- trigonal Ba$_2$H$_3$I(11-20) slab [P-3m1], 11.1 Å thick layer: HSE06 film thickness (nucleus to nucleus) 9.376 Å, minimum interatomic distance 2.468 Å
- B2 ScAu(110) slab, 9.5 Å thick layer: r²SCAN film thickness (nucleus to nucleus) 7.317 Å